Calculated properties

Calculations on a (001)-oriented tetragonal Au₅Cu₄ surface (No. 139) (d_slab = 3.6 Å) with HSE06 (remark: doubtful: it includes the strain energy of another functional's geometry) yield a γ_surf of 1.2 J/m².
With PBEsol, we obtain for a neutral In vacancy (site 5 of 5) in In4As3Sb (P1) (32-atom cell, from the pure elements) (remark: doubtful) a formation energy of 3.2 eV.